CsNbF3 (Pm-3m)
functional: GAM
remark: doubtful: the cells may be in different spin or electronic states, so their differences needn't come from the stated change
largest normal-mode wavenumber at the simulation cell's Brillouin-zone center: 356.4 cm-1

Y2RuPdZn (Imm2), keeping the Y2RuNiZn lattice
functional: PET-OMat-S (machine-learned potential)
lowest Γ-point phonon frequency excluding acoustic modes (imaginary reported as negative): 98.56 cm-1